Computed values

r²SCAN+rVV10 predicts that KHCl2 (R-3m, rhombohedral) has a mean atomic volume of 29.7 A^3/atom.
Experiment gives Cu2ZnSiTe4 (stannite, I-42m) a band gap of 1.47 eV (300 K, direct). PBE0 gives Cu2ZnSiTe4 (Fmm2, orthorhombic) a calculated bandgap of 1.70 eV.
PBEsol predicts that Sc2GeO5 (C2/c, monoclinic) (-1% strain applied along the [010] axis) has a low-frequency dielectric constant of 12.3.
PBEsol predicts that CsAlCl2Br2 (R3m, rhombohedral) has an orientationally averaged effective hole mass (harmonic average) of 1.062 m_e.
r2SCAN gives Ru6CoSi7 (P4/mmm, tetragonal) a bulk modulus of 275 GPa.
PBEsol gives RbNaRuF6 (P312, trigonal) an arithmetic mean of the Voigt and Reuss shear moduli of 8.98 GPa, a Young's modulus (Voigt–Reuss–Hill average) of 23.73 GPa, an elastic stiffness coefficient c11 of 37.30 GPa, an elastic stiffness coefficient c12 of 20.69 GPa, an elastic stiffness coefficient c13 of 15.58 GPa and an elastic stiffness coefficient c33 of 26.56 GPa.
PET-OMat-S (machine-learned potential) gives CuAg5Sn2 (Pm, monoclinic) an arithmetic mean of the Voigt and Reuss shear moduli of 15.50 GPa, a Young's modulus (Voigt–Reuss–Hill average) of 43.50 GPa, a Voigt-Reuss-Hill Poisson ratio ν_VRH of 0.403, a polycrystalline longitudinal sound velocity of 3.199 km s⁻¹, a polycrystalline shear wave velocity of 1.288 km s⁻¹ and a Debye temperature Θ_D from the average sound velocity of 163.7 K.
MACE-MPA-0 (machine-learned potential) gives FeRuPt4Ni4 (P4mm) (+1.5% biaxial strain in the (110) plane) a strain energy of 5.025 meV per atom and an average in-plane normal stress (+ tensile, − compressive) of 3.890 GPa.
PBEsol gives Ti3MoB4 (R-3m) a mean atomic volume of 11.1 A^3/atom.
PET-OMat-S (machine-learned potential) gives Sc2TaCo (Imm2) an E_f of -0.06 eV atom⁻¹.
PET-OMAD-S (machine-learned potential) predicts that Hf2Zr7C6 (P1, triclinic) has a minimum optical phonon frequency ω_min at the Γ point (imaginary modes negative) of 102.4 1/cm.
r2SCAN predicts that RhLi7 (Fm-3m) (+1.12% shear strain between [001] and [110]) has a D(E) averaged from about 0.2 eV below to about 0.2 eV above E_F of 0.374 states/eV per atom, a strain energy of 0.322 meV per atom and a shear stress component of 0.226 GPa.
PET-OMAD-S (machine-learned potential) predicts that V2Pd (Cmcm, orthorhombic) has a polycrystalline shear wave velocity of 2.685 km s⁻¹ and a Debye temperature Θ_D from the average sound velocity of 378.7 K.
vdW-DF2 gives TaFeN4 (P21212, orthorhombic) a D(E) averaged from about 0.4 eV below to about 0.4 eV above E_F of 0.505 states/eV per atom.
PBEsol predicts that Fe5Co4Pt (P4/mmm, tetragonal) (+1.2% strain applied along the [001] axis) has a mean atomic volume of 11.5 A^3/atom.
SCAN+rVV10 predicts that Mo4Co3Ir (Pmm2, orthorhombic) has a D(E) averaged from about 0.2 eV below to about 0.2 eV above E_F of 0.880 states/eV per atom.
PET-OMAD-S (machine-learned potential) gives In4Al3P6Sb (R3m, rhombohedral) a bulk modulus of 67 GPa.
r2SCAN gives MnPt4Ni4 (I4/mmm, tetragonal) (remark: doubtful: it includes the strain energy of another functional's geometry) an E_f of -0.19 eV atom⁻¹.
SOGGA predicts that Cu2MoBr6 (R-3, rhombohedral) (lattice parameters set to Cu2MoCl6 values) has a calculated bandgap of 0.00 eV.
HLE17 gives ZrTaCr2C4 (R-3m) a magnetic moment per atom of 0.57 μB/atom.
B3LYP gives LuGe3O6H3 (R3m, rhombohedral) a calculated bandgap of 3.65 eV.
PBEsol+DMFT gives MoMn2Al5 (I4/mmm, tetragonal) (uniaxial [100] strain of -4.5%, laterally clamped) a largest lasting magnetic moment of any d shell in the paramagnetic regime of 2.113 Bohr magnetons and a maximum instantaneous local moment of a d shell of 2.672 Bohr magnetons.
r2SCAN gives Y2SeO6 (I-42m, tetragonal) an effective mass of electrons of 0.73 m_e.
r2SCAN predicts that PdO2F (C2221) (-1.5% biaxial strain in the (010) plane) has a lattice constant a of 5.553 Å, a b-axis length of 6.491 Å, a lattice parameter c of 4.989 Å, a ρ_calc of 5.814 g/cc, a mean nearest-neighbor separation of 1.670 Å and a minimum first-shell coordination distance d_min of O of 1.319 Å.
HSE06 predicts that VPtSe2Te2 (P-3m1, trigonal) (lattice parameters set to TaPtSe2Te2 values) has a D(E) averaged from about 0.2 eV below to about 0.2 eV above E_F of 0.222 states/eV per atom, a spin polarisation in the vicinity of the Fermi level of 29.64 % and a largest local spin magnetic moment μ_spin of 1.931 Bohr magnetons.
r2SCAN predicts that RbRh3O6 (C2/m, monoclinic) (remark: doubtful: it includes the strain energy of another functional's geometry) has an E_f of -1.13 eV atom⁻¹.
vdW-DF2 gives Cd3SeTe2 (C2/c, monoclinic) a D(E) averaged from about 0.4 eV below to about 0.4 eV above E_F of 0.342 states/eV per atom.
rVV10 predicts that HfV2SnS8 (P2/m, monoclinic) has a ρ_calc of 4.396 g/cc, a mean nearest-neighbor separation of 2.447 Å, a lattice constant a of 6.227 Å, a b-axis length of 3.508 Å, a lattice parameter c of 11.34 Å and a conventional-cell β of 90.32 degrees.
MACE-MPA-0 (machine-learned potential) predicts that Mg3CrN4 (C2/m, monoclinic) has a minimum optical phonon frequency ω_min at the Γ point (imaginary modes negative) of 111.3 1/cm.
r²SCAN+rVV10 gives NbW3Se5Te3 (P3m1, trigonal) (+1.5% strain applied along the [0001] axis) a mean atomic volume of 23.1 A^3/atom.
PBEsol+D3 gives K5AgO2Se (P4/mmm) (+2% uniaxial strain along [001]) an effective mass of electrons of 0.45 m_e.
LDA predicts that Sc2BiSbS6 (Cm, monoclinic) has an orientationally averaged effective hole mass (harmonic average) of 0.763 m_e.